| compound | symmetry | system | theory | calculated band gap [eV] |
|---|---|---|---|---|
| monoclinic Pt5Ni4(0 0 1) surface | No. 12 | 7.6 Å film | HISS | 0.00 |